We ran GAM on CoCu2Ni3 (1 1 0) [P4mm] (3.5 Å thick) and found that its magnetic moment per atom is 0.6 Bohr magnetons per atom. We ran DFT-PBEsol on Ag3Al3Co2 (0 1 0) [Cm] (7.2 Å thick) and found that its magnetic moment per atom is 0.2 Bohr magnetons per atom. When O4TaTi [P2/c] is calculated with DFT-PBEsol, the magnetic moment per atom is 0.2 Bohr magnetons per atom. We ran hybrid DFT (HSE06) on the (11-20) surface of Mn6CN2 [P-31m] (9.4 Å film) and found that its magnetic moment per atom is 2.1 Bohr magnetons per atom. We ran DFT-PBEsol on a (101) film of SmVO4 (about 9 Å thick) and found that its magnetic moment per atom is 0.8 Bohr magnetons per atom. We ran hybrid DFT (HSE06) on FeInRh2 (1 1 0) [Fm-3m] (8.7 Å thick) and found that its magnetic moment per atom is 1.2 Bohr magnetons per atom. When a film, in (101) orientation, of AlCr4V (about 8 Å thick, with iron in place of the outermost chromium) is calculated with DFT-PBEsol, the magnetic moment per atom is 0.4 Bohr magnetons per atom. When Co3Cu2 [R-3m] is calculated with DFT-PBEsol, the magnetic moment per atom is 0.9 Bohr magnetons per atom. We ran DFT-PBEsol on BGaMn (1 1 0) [Cmmm] (5.5 Å thick) and found that its magnetic moment per atom is 0.5 Bohr magnetons per atom. When Al4Ir2RhTi [R-3m] is calculated with DFT-PBEsol (remark: not the ground state), the magnetic moment per atom is 0.2 Bohr magnetons per atom. When Mn2PtPd [Pmmm] is calculated with BLYP (remark: not the ground state), the magnetic moment per atom is 2.1 Bohr magnetons per atom. When CF2Ho2 [P-3m1] is calculated with HSE12, the magnetic moment per atom is 1.6 Bohr magnetons per atom. We ran DFT (r2SCAN) on MnSnTe4Tl2 [I-42m] (remark: not the ground state) and found that its magnetic moment per atom is 0.6 Bohr magnetons per atom. When Al3CoTa2 (10-10) [P6_3/mmc] (4.4 Å thick) is calculated with PBEsol+SOC, the magnetic moment per atom is 0.1 Bohr magnetons per atom. When a film, in (0001) orientation, of Fe7Ni2 (~7 Å slab cut parallel to {111} of the cubic parent structure, with Ru occupying the outermost Fe sites) is calculated with DFT (LDA), the magnetic moment per atom is 1.2 Bohr magnetons per atom. When Cd2Mn3O8 (1 1 0) [C2/m] (5.0 Å thick) is calculated with DFT (r2SCAN) (remark: not the ground state), the magnetic moment per atom is 0.7 Bohr magnetons per atom.